First-principles data

RPBE predicts that MeSH adsorbed on bare Mo(110) (coverage 0.89 per nm², intact) (remark: at best metastable, as a reacted form is lower in r2SCAN+rVV10) has a shortest bond from adsorbate S to surface Mo of 2.47 Å.